Simulation summary

When Li2Mn3F8 (space group R-3m) is calculated with DFT (LDA), the maximum local spin moment is 4.418 Bohr magnetons. We ran DFT (PBE) on Cu3V2Sb4 (space group P63/mmc) and found that its maximum local spin moment is 0.000 Bohr magnetons. We ran DFT (PBEsol) on La2CoNbS6 (space group P4/mmm) (remark: doubtful) and found that its maximum local spin moment is 0.253 Bohr magnetons. We ran DFT (PBEsol) on Sr3ZrTiRuO9 (space group P3m1) ([0001] axis strained uniaxially by -2.4%) and found that its maximum local spin moment is 1.023 Bohr magnetons, its energy relative to the unstrained structure is 4.776 meV atom⁻¹ and its uniaxial stress (tension positive) is -5.116 GPa.